Relaxed structures from a DFT study of P on Ga's site at the Ga core of the 90° Shockley partial in GaAs (F-43m)

They can include metastable forms and reference structures, such as a clean host or a free molecule. Learned potentials proposed many of the starting structures, and made any amorphous part.

The defect in the dipole's cell (As288Ga287P, charge +1, net moment 1 μB), relaxed in r2SCAN:
576
Lattice="19.6274 -19.6999 0.0151 21.968 19.6999 -0.0305 0 0 16.0337" pbc="T T T"
Ga 22.715 -15.99 0.01
As 22.617 -13.534 0.008
Ga 17.995 -12.708 0.01
As 10.977 -10.258 0.017
As 17.965 -10.244 0.008
As 24.874 -10.23 0.002
Ga 20.286 -9.432 0.007
As 20.325 -6.972 0.009
As 27.201 -6.984 0.005
Ga 15.695 -6.157 0.003
Ga 29.508 -6.199 0.023
Ga 8.59 -6.126 0.012
Ga 22.645 -6.149 0.008
As 8.489 -3.664 0.014
As 15.831 -3.689 0.004
As 22.771 -3.689 0.01
As 29.561 -3.745 0.02
Ga 3.805 -2.866 0.012
Ga 18.201 -2.876 0.007
Ga 25.098 -2.861 0.01
As 18.565 -0.429 0.009
Ga 1.103 0.419 0.018
Ga 20.894 0.428 0.002
As 35.443 2.82 -0.007
As 14.352 2.94 0.011
As 21.159 2.876 0.005
Ga 16.691 3.724 0.01
Ga 23.497 3.711 0.007
Ga 37.751 3.707 -0.019
As 30.602 6.103 0.02
As 16.688 6.159 0.008
As 23.59 6.166 0.003
Ga 19 6.977 0.002
Ga 25.923 6.975 0.008
Ga 32.938 6.95 -0.006
As 12.131 9.41 -0.008
As 19.015 9.424 0.001
As 25.949 9.437 -0.001
Ga 14.432 10.194 0.017
Ga 21.317 10.259 -0.006
Ga 28.274 10.257 0.007
As 14.41 12.624 0.047
As 21.277 12.714 -0.013
As 28.243 12.724 -0.009
Ga 16.689 13.46 -0.019
Ga 23.58 13.542 -0.015
As 23.471 15.997 -0.026
As 3.448 -0.415 0.078
Ga 7.939 0.418 0.064
Ga 30.594 3.616 0.07
Ga 31.877 -3.028 0.184
P 13.947 0.64 0.235
As 32.444 -0.636 0.644
Ga 11.465 0.621 1.417
As 34.72 -0.629 1.722
As 12.205 -3.591 1.847
Ga 12.165 -6.084 1.941
Ga 14.62 -2.832 1.944
As 10.96 2.965 1.888
Ga 8.689 7.023 1.949
As 16.978 -16.817 2.006
Ga 19.279 -15.981 2.013
As 19.165 -13.527 2.011
As 26.037 -13.499 1.991
Ga 14.468 -12.748 2.012
Ga 21.469 -12.708 2.01
As 14.464 -10.263 2.007
As 21.437 -10.253 2.009
As 28.301 -10.251 1.993
Ga 30.609 -9.499 2.007
Ga 9.812 -9.403 2.026
Ga 16.796 -9.434 2.015
Ga 23.739 -9.423 2.01
As 30.6 -7.075 2.019
As 16.839 -6.96 2.02
As 23.773 -6.972 2.011
As 9.817 -6.907 2.013
Ga 19.179 -6.154 2.015
Ga 26.08 -6.158 2.01
As 5.02 -3.669 2.024
As 19.311 -3.691 2.023
As 26.185 -3.705 2.014
Ga 35.116 -3.044 1.986
Ga 21.656 -2.857 2.012
Ga 28.499 -2.912 2.036
As 28.824 -0.459 1.997
As 21.989 -0.41 2.003
As 15.175 -0.34 1.984
Ga 24.36 0.423 1.969
Ga 39.273 0.43 1.963
Ga 17.527 0.461 1.998
As 4.234 2.876 1.999
As 17.742 2.895 2.027
As 24.65 2.872 2
Ga 34.15 3.57 1.997
Ga 20.059 3.717 2.012
Ga 27.029 3.66 2.017
Ga 6.481 3.764 1.966
Ga 13.213 3.805 2.022
As 27.093 6.133 2.005
As 34.102 6.073 1.989
As 13.275 6.22 1.992
As 20.134 6.164 2.008
Ga 29.441 6.935 2.037
Ga 15.579 6.984 2.018
Ga 22.448 6.994 2.006
As 15.579 9.413 2.023
As 22.474 9.449 2.001
As 29.46 9.425 2.01
Ga 17.871 10.238 2.006
Ga 24.79 10.273 2
As 17.83 12.683 2
As 24.759 12.734 1.993
Ga 20.114 13.523 1.991
Ga 27.076 13.568 1.998
As 20.004 15.975 1.975
Ga 22.282 16.817 1.975
As 21.96 19.274 1.98
Ga 32.898 -6.328 2.09
Ga 7.335 -2.792 2.059
Ga 4.646 0.429 2.062
As 31.716 2.78 2.112
As 32.881 -3.913 2.184
As 7.041 -0.336 2.195
Ga 31.117 0.389 2.396
As 11.78 -0.391 3.656
Ga 11.159 -2.797 3.916
As 38.081 -0.431 3.904
Ga 35.691 0.405 3.862
As 9.843 6.239 3.94
As 20.435 -16.819 4.015
Ga 22.723 -15.987 4.021
As 15.671 -13.545 4.012
As 22.614 -13.537 4.015
Ga 17.991 -12.716 4.014
Ga 24.901 -12.709 4.011
As 10.979 -10.266 4.023
As 17.966 -10.253 4.014
As 24.864 -10.264 4.012
Ga 27.158 -9.459 4.003
Ga 13.3 -9.396 4.003
Ga 20.286 -9.436 4.013
As 20.326 -6.977 4.015
As 27.163 -7.027 4.015
As 13.316 -6.9 3.982
Ga 29.466 -6.285 4.021
Ga 15.663 -6.09 4.003
Ga 22.643 -6.148 4.014
Ga 8.664 -6.015 4.027
As 29.491 -3.872 4.032
As 36.236 -3.772 4.02
As 22.768 -3.694 4.014
As 15.755 -3.597 4.009
As 8.682 -3.501 4.029
Ga 3.78 -2.875 4.016
Ga 25.09 -2.866 4.019
Ga 18.154 -2.846 4.011
As 3.446 -0.419 4.014
As 25.387 -0.42 4.003
Ga 1.124 0.425 3.99
Ga 20.853 0.427 4.013
Ga 27.725 0.366 4.026
As 28.158 2.817 4.042
As 35.408 2.849 3.986
As 14.302 2.896 3.992
As 21.163 2.874 4.013
As 7.567 2.997 3.992
Ga 16.604 3.709 4.026
Ga 23.504 3.702 4.007
Ga 37.742 3.693 3.972
Ga 9.839 3.816 3.962
As 16.688 6.151 4.02
As 23.599 6.164 4.004
Ga 32.938 6.936 4.003
Ga 12.136 7.009 4.005
Ga 18.993 6.971 4.013
Ga 25.933 6.985 4.005
As 12.131 9.435 4.006
As 19.013 9.418 4.007
As 25.969 9.457 4
Ga 14.439 10.194 4.037
Ga 21.312 10.255 4.005
Ga 28.3 10.294 4.007
As 21.271 12.708 3.996
As 28.301 12.781 3.996
Ga 16.685 13.48 4.01
Ga 23.572 13.534 3.993
As 23.454 15.988 3.982
Ga 18.849 16.817 3.972
As 18.478 -0.401 4.058
Ga 14.041 0.452 4.058
Ga 30.573 3.594 4.123
As 30.598 6.087 4.065
As 14.42 12.618 4.07
Ga 31.743 -3.037 4.171
Ga 8.057 0.608 4.287
As 31.329 -0.669 4.587
Ga 10.292 0.61 5.327
As 28.926 -0.537 5.931
As 34.833 -0.481 5.933
Ga 39.247 0.418 5.923
As 10.945 2.922 5.915
As 16.954 -16.825 6.011
Ga 19.263 -15.992 6.017
As 19.155 -13.534 6.022
As 26.04 -13.498 6.026
Ga 14.5 -12.708 6.015
Ga 21.462 -12.715 6.021
As 21.428 -10.259 6.021
As 28.308 -10.254 6.003
As 14.478 -10.236 6.004
Ga 30.609 -9.477 6.027
Ga 9.813 -9.403 6.027
Ga 16.803 -9.411 6.009
Ga 23.73 -9.431 6.014
As 30.604 -7.051 6.036
As 23.757 -6.982 6.021
As 9.821 -6.908 6.027
As 16.837 -6.941 6
Ga 26.064 -6.175 6.019
Ga 12.163 -6.063 6.006
Ga 19.177 -6.147 6.012
As 4.995 -3.701 6.011
As 19.301 -3.689 6.008
As 26.152 -3.733 6.029
As 12.217 -3.568 6.008
Ga 21.644 -2.861 6.011
Ga 28.443 -2.915 6.004
Ga 35.083 -2.945 6.012
Ga 7.295 -2.812 6.018
As 21.956 -0.414 6.012
Ga 24.289 0.431 6.004
As 4.228 2.882 6.012
As 17.706 2.869 6.024
As 24.626 2.877 6.018
Ga 13.225 3.735 6.003
Ga 20.028 3.695 6.013
Ga 26.991 3.694 6.018
Ga 34.218 3.674 6.03
Ga 6.487 3.765 6.022
As 34.149 6.142 6.006
As 13.259 6.173 6
As 20.13 6.151 6.014
As 27.077 6.158 6.017
Ga 8.701 7.012 5.967
Ga 15.558 6.97 6.026
Ga 22.445 6.979 6.009
Ga 29.423 6.962 6.042
As 15.576 9.404 6.039
As 22.471 9.436 6.006
As 29.455 9.443 6.018
Ga 17.871 10.226 6.011
Ga 24.787 10.257 6.004
As 17.839 12.669 6.004
As 24.75 12.716 5.996
Ga 20.116 13.532 5.998
Ga 27.063 13.544 5.995
As 20.006 15.988 5.982
Ga 22.286 16.828 5.985
As 21.977 19.288 5.961
Ga 32.9 -6.283 6.086
As 32.87 -3.857 6.148
Ga 14.622 -2.779 6.058
As 6.747 -0.4 6.092
Ga 4.465 0.42 6.053
Ga 17.322 0.43 6.076
As 31.899 2.794 6.134
As 14.931 -0.33 6.19
Ga 32.575 0.402 6.359
As 10.195 -0.392 7.629
Ga 10.8 -2.781 7.912
Ga 27.765 0.392 7.902
Ga 35.949 0.39 7.893
Ga 9.86 3.78 7.929
As 20.427 -16.822 8.023
Ga 22.714 -15.989 8.025
As 15.675 -13.53 8.024
As 22.619 -13.533 8.024
Ga 17.991 -12.7 8.026
Ga 24.899 -12.672 8.018
As 10.974 -10.261 8.034
As 17.957 -10.234 8.023
As 24.875 -10.231 8.019
Ga 13.304 -9.423 8.012
Ga 20.279 -9.428 8.023
Ga 27.179 -9.429 8.007
As 20.31 -6.969 8.025
As 27.2 -6.986 8.02
As 13.345 -6.944 7.989
Ga 29.505 -6.198 8.037
Ga 8.588 -6.123 8.031
Ga 15.689 -6.135 8.018
Ga 22.629 -6.149 8.023
As 36.233 -3.797 7.997
As 8.495 -3.665 8.032
As 15.816 -3.674 8.015
As 22.742 -3.692 8.025
As 29.552 -3.747 8.029
Ga 3.806 -2.865 8.027
Ga 18.179 -2.867 8.021
Ga 25.063 -2.86 8.017
As 18.521 -0.423 8.02
As 25.39 -0.418 8.001
As 38.244 -0.437 7.971
Ga 1.105 0.42 8.033
Ga 20.846 0.426 8.008
As 28.156 2.837 8.009
As 35.444 2.824 8.013
As 7.623 2.883 7.998
As 21.146 2.872 8.021
As 14.37 3.003 8.018
Ga 23.484 3.706 8.019
Ga 37.751 3.71 8
Ga 16.65 3.764 8.024
As 30.595 6.084 8.038
As 9.838 6.209 7.962
As 16.717 6.192 8.026
As 23.586 6.162 8.019
Ga 32.929 6.944 8.009
Ga 12.132 6.993 7.999
Ga 19.013 6.998 8.018
Ga 25.918 6.976 8.022
As 12.132 9.417 8.005
As 19.027 9.441 8.018
As 25.947 9.437 8.015
Ga 14.43 10.211 8.042
Ga 21.325 10.268 8.01
Ga 28.273 10.255 8.023
As 21.281 12.721 8.002
As 28.243 12.722 8.007
Ga 16.688 13.466 8.003
Ga 23.583 13.545 8.001
As 23.473 15.999 7.989
Ga 18.852 16.798 7.993
As 3.449 -0.413 8.091
Ga 7.904 0.405 8.069
Ga 30.565 3.586 8.087
As 14.405 12.644 8.078
Ga 31.86 -3.018 8.206
Ga 13.884 0.629 8.299
As 32.408 -0.627 8.678
Ga 11.635 0.614 9.307
As 34.702 -0.618 9.739
As 12.227 -3.571 9.867
As 10.964 2.931 9.91
As 16.982 -16.815 10.023
Ga 19.282 -15.979 10.029
As 19.165 -13.525 10.025
As 26.041 -13.502 10.007
Ga 14.463 -12.749 10.028
Ga 21.469 -12.708 10.026
As 14.459 -10.263 10.023
As 21.434 -10.253 10.023
As 28.303 -10.254 10.007
Ga 30.615 -9.511 10.026
Ga 9.812 -9.399 10.042
Ga 16.789 -9.424 10.034
Ga 23.736 -9.426 10.024
As 30.605 -7.087 10.028
As 23.764 -6.975 10.024
As 9.822 -6.903 10.029
As 16.824 -6.947 10.043
Ga 26.071 -6.166 10.02
Ga 12.166 -6.059 9.958
Ga 19.165 -6.15 10.034
As 5.021 -3.671 10.039
As 19.286 -3.688 10.043
As 26.16 -3.713 10.018
Ga 35.1 -3.032 10.01
Ga 21.628 -2.858 10.031
Ga 28.468 -2.922 10.029
Ga 14.661 -2.808 10.001
As 28.742 -0.465 9.962
As 21.918 -0.409 10.032
Ga 24.264 0.431 9.995
Ga 39.29 0.433 9.988
As 4.231 2.874 10.013
As 17.725 2.872 10.024
As 24.629 2.874 10.021
Ga 34.146 3.564 10.014
Ga 20.032 3.705 10.027
Ga 27.009 3.674 10.024
Ga 6.479 3.759 9.974
Ga 13.2 3.832 9.977
As 27.083 6.143 10.026
As 34.095 6.068 10.005
As 13.272 6.242 10.021
As 20.134 6.157 10.022
Ga 29.436 6.933 10.049
Ga 8.695 7.019 9.96
Ga 15.577 6.991 10.025
Ga 22.445 6.99 10.022
As 15.584 9.421 10.039
As 22.474 9.447 10.017
As 29.46 9.425 10.026
Ga 17.874 10.243 10.022
Ga 24.789 10.273 10.017
As 17.835 12.687 10.018
As 24.76 12.733 10.009
Ga 20.119 13.524 10.008
Ga 27.076 13.567 10.013
As 20.01 15.976 9.994
Ga 22.287 16.818 9.993
As 21.975 19.275 10.004
Ga 32.889 -6.301 10.123
Ga 7.336 -2.795 10.075
As 15.207 -0.4 10.106
Ga 4.643 0.428 10.079
Ga 17.495 0.421 10.05
As 31.7 2.758 10.138
As 32.851 -3.874 10.23
As 7.029 -0.341 10.211
Ga 31.004 0.379 10.414
As 11.743 -0.367 11.642
Ga 11.167 -2.762 11.922
As 38.084 -0.431 11.919
Ga 27.647 0.394 11.939
Ga 35.697 0.409 11.866
Ga 9.838 3.814 11.924
As 20.438 -16.82 12.032
Ga 22.726 -15.99 12.037
As 15.672 -13.543 12.027
As 22.613 -13.54 12.031
Ga 17.992 -12.715 12.028
Ga 24.901 -12.715 12.024
As 10.977 -10.267 12.039
As 17.965 -10.253 12.028
As 24.86 -10.271 12.026
Ga 27.154 -9.472 12.016
Ga 13.298 -9.396 12.019
Ga 20.285 -9.437 12.028
As 20.322 -6.979 12.029
As 27.154 -7.042 12.025
As 13.315 -6.901 11.997
Ga 29.465 -6.333 12.029
Ga 22.638 -6.151 12.027
Ga 8.666 -6.011 12.038
As 29.452 -3.921 12.017
As 36.237 -3.771 12.031
As 22.756 -3.697 12.026
As 8.69 -3.499 12.044
Ga 3.784 -2.875 12.032
Ga 18.15 -2.851 12.049
Ga 25.075 -2.873 12.021
As 3.46 -0.418 12.042
As 25.337 -0.42 12.008
Ga 1.137 0.425 12.015
As 28.146 2.824 12.049
As 14.292 2.882 11.967
As 21.159 2.876 12.029
As 35.414 2.852 11.999
As 7.564 2.998 12.005
Ga 16.592 3.698 12.011
Ga 23.496 3.711 12.025
Ga 37.749 3.697 11.987
As 16.687 6.142 12.026
As 9.84 6.237 11.959
As 23.597 6.171 12.025
Ga 32.936 6.936 12.019
Ga 12.136 7 12.029
Ga 18.991 6.967 12.022
Ga 25.93 6.993 12.025
As 12.132 9.427 12.036
As 19.015 9.414 12.021
As 25.968 9.462 12.019
Ga 21.313 10.252 12.02
Ga 28.3 10.297 12.022
As 21.274 12.706 12.013
As 28.302 12.783 12.011
Ga 16.688 13.48 12.027
Ga 23.574 13.533 12.01
As 23.458 15.988 11.999
Ga 18.851 16.817 11.987
Ga 15.663 -6.098 12.052
As 15.753 -3.61 12.069
As 18.497 -0.407 12.103
Ga 14.009 0.434 12.065
Ga 20.852 0.429 12.068
Ga 30.57 3.599 12.136
As 30.594 6.09 12.081
Ga 14.438 10.19 12.051
As 14.423 12.616 12.084
Ga 31.665 -3.05 12.235
Ga 8.042 0.609 12.298
As 31.146 -0.645 12.746
Ga 10.289 0.618 13.304
As 28.862 -0.622 13.799
As 34.794 -0.483 13.914
Ga 39.249 0.419 13.936
As 10.912 2.925 13.914
As 16.957 -16.825 14.026
Ga 19.266 -15.993 14.034
As 19.155 -13.536 14.036
As 26.037 -13.498 14.043
Ga 14.504 -12.708 14.032
Ga 21.462 -12.718 14.036
As 21.427 -10.263 14.035
As 28.304 -10.254 14.021
As 14.48 -10.237 14.019
Ga 30.608 -9.483 14.049
Ga 9.813 -9.405 14.043
Ga 16.809 -9.425 14.031
Ga 23.728 -9.438 14.029
As 16.849 -6.96 14.028
As 23.754 -6.989 14.034
As 9.818 -6.91 14.041
Ga 19.186 -6.155 14.034
Ga 26.061 -6.197 14.033
Ga 12.162 -6.078 14.021
As 26.128 -3.752 14.035
As 4.996 -3.7 14.028
As 19.317 -3.697 14.031
As 12.195 -3.581 14.022
Ga 28.432 -3.026 14.009
Ga 21.66 -2.863 14.037
Ga 35.079 -2.946 14.016
Ga 7.297 -2.818 14.026
As 21.991 -0.416 14.044
Ga 24.317 0.438 14.035
As 4.23 2.88 14.032
As 17.718 2.887 14.022
As 24.627 2.884 14.035
Ga 13.192 3.687 13.954
Ga 20.048 3.707 14.03
Ga 26.988 3.695 14.028
Ga 34.232 3.68 14.043
Ga 6.488 3.765 14.033
As 13.264 6.134 14.032
As 34.152 6.146 14.021
As 20.129 6.157 14.03
As 27.079 6.158 14.034
Ga 8.697 7.013 13.977
Ga 15.559 6.951 14.029
Ga 22.445 6.985 14.029
As 15.576 9.387 14.05
As 22.471 9.439 14.025
As 29.453 9.447 14.034
Ga 17.87 10.217 14.025
Ga 24.787 10.26 14.023
As 17.84 12.661 14.018
As 24.75 12.718 14.014
Ga 20.117 13.527 14.013
Ga 27.065 13.544 14.01
As 20.009 15.984 13.995
Ga 22.288 16.826 14
As 21.978 19.286 13.978
As 30.602 -7.057 14.056
Ga 32.899 -6.296 14.095
Ga 14.585 -2.821 14.118
As 6.77 -0.402 14.129
Ga 4.48 0.42 14.084
Ga 17.394 0.462 14.116
As 31.908 2.814 14.148
Ga 29.423 6.968 14.058
As 32.869 -3.866 14.16
As 14.95 -0.307 14.26
Ga 32.558 0.424 14.419
As 10.262 -0.392 15.632
Ga 10.796 -2.803 15.933
Ga 35.928 0.381 15.887
Ga 9.849 3.797 15.923
As 20.427 -16.821 16.041
As 15.676 -13.533 16.04
Ga 24.896 -12.672 16.035
Ga 13.309 -9.429 16.029
Ga 27.177 -9.429 16.025
As 13.348 -6.952 16.004
As 36.236 -3.8 16
As 25.513 -0.42 15.977
As 38.229 -0.439 15.973
Ga 27.916 0.408 15.963
As 7.622 2.888 16.019
As 28.191 2.853 16.009
As 9.832 6.219 15.98
Ga 12.129 6.985 16.013
Ga 18.853 16.797 16.001
